zincite (ZnO), Zn vacancy (VZn), charge -1, spin 1/2, about Cs symmetry, nucleus: Zn with 4 O at 1.96 to 1.98 Å, 3.56 Å from the atom with the most spin by PBEsol on HSE06 geometries (remark: the isotropic part lacks core polarization) => isotropic ⁶⁷Zn hyperfine coupling a -3.10 MHz, axial ⁶⁷Zn hyperfine coupling b (A∥ = a + 2b) -0.45 MHz